Simulation summary

Compound; Space group; System; Theory; Interstitial nitrogen binding energy [eV]; Relaxation volume Ω_rel of an interstitial nitrogen atom [Å3]; net cell magnetic moment change ΔM for one added N atom [μ_B]
Lu2ScSi2; P4/mbm, no. 127; N interstitial (N_i); r²SCAN; 3.58; 0.6; -0.43